Q: What does r2SCAN give for Nb6BiSb (Pm-3)?
A: The D(E) averaged from about 0.4 eV below to about 0.4 eV above EF is 0.586 states/eV per atom and the mixing energy relative to Nb3Bi and Nb3Sb in the Pm-3n structure is 3.033 meV atom⁻¹.

Task: estimate the HSE06 result for Mg2AgGeTe4 (I-42m).
Answer: D(E) averaged from about 0.4 eV below to about 0.4 eV above EF 0.298 states/eV per atom